Computed values

[r2SCAN meta-GGA] hexagonal perovskite Ba3MgRu2O9(10-10) surface, terminated by half a layer of Ba2Mg2, with O beneath, from the bulk band edges: valence band maximum below the vacuum level = 3.7 eV
[HSE06 hybrid DFT] AlVMoO7(100) surface [Pnma, no. 62], O-terminated, with MoO2 beneath, from the bulk band edges: valence band maximum below the vacuum level = 9.8 eV
[r2SCAN meta-GGA] FeCo3 [Fm-3m, no. 225], dilute solid solution of tin (remark: it replaces Co): enthalpy of solution at saturation = 0.68 eV, solute-induced volume change = 8.9 Å³ per solute atom
[r2SCAN+U] BaV13O18 [P1, no. 1], single Ba ↔ V site swap, charge: 0 (remark: ends as another defect, in which an exchanged atom lies far from the site that it was given): E_f (close antisite pair) = 7.13 eV
[HSE06 hybrid DFT] MgBe2Te3 [Cc, no. 9], N_Te, site 4a at 0.36 0.4 0.1: (-1/0) charge transition level above the VBM = 0.09 eV, (-1/0) charge transition level below the CBM = 2.67 eV
[r2SCAN with HSE06 band edges] ZrSi2O6 [C2/c, no. 15], Si_Zr (remark: further charges may be stable): number of unpaired electrons (q = +1) = 1, number of unpaired electrons (q = 0) = 0.00
[r2SCAN+U] Mn0.25Fe0.75SiO3 [P2_1/c, no. 14], disordered solid solution: V/N = 11 Å³/atom
[r2SCAN meta-GGA] Nb3Si2(201) surface [P4/mbm, no. 127], Si-terminated, with Nb beneath: E_vac − EF = 4.5 eV